According to r2SCAN, at 0 K, by one route, Sr3Sc4O9 (space group R3, rhombohedral) has a spontaneous polarization P_s of 6.8 μC/cm².